amorphous In-Ga-Zn-O (In:Ga:Zn = 3:1:1), Ga atom (bonded to 4 O and 1 H; to 4 O without the defect; 1.83 Å from the defect) at an O vacancy holding two H (charge 0; as two H on metals; the missing O was bonded to 1 In and 3 Zn; nearest metals Zn at 1.9 Å, Zn at 2.1 Å, In at 2.1 Å, Zn at 2.8 Å and Zn at 3.3 Å)
functional: LAK on r2SCAN geometries
remark: such values missed their lab check; a learned potential made the glass
NQCC C_Q for Ga-71: -22.5 MHz

ordered Hf$_{0.5}$Zr$_{0.5}$O$_2$ in Pc, Hf-site Mn, net spin 2 μB at charge +1 and 3 μB at charge 0
functional: DD-r2SCAN
remark: the spin is unsure; may be a broken-symmetry spin state; the host also self-traps holes; such values missed their lab check
vertical emission energy for radiative hole capture at charge state 0: 0.11 eV
vertical optical ionization energy, hole to the valence band, initial charge state +1: 2.50 eV

AlF$_3$/α-AlF$_3$(01-12) with one AlF$_3$ unit added, reaction Al* + 3 F* + 3 Hhfac(g) → Al(hfac)3(g) + 3 HF(g) at the added Al atom (originally bonded to 5 F), 1.92 nm² cell
functional: RPBE//r2SCAN+rVV10
remark: r2SCAN+rVV10 missed its lab check on which materials etch
energy change of the overall reaction per etched atom: 1.36 eV

polar orthorhombic (Pca21) ZrO$_2$ with 12.5% Ge on the cation sites, the dopants clustered on neighbouring sites, stress-free, Zr28Ge4O64 cell, single domain, axis 1 the long one and 3 along the polarization as counted from fluorite
functional: r2SCAN+rVV10
remark: not checked against measurements
d33,f (clamped film, along c): -5.28 pm/V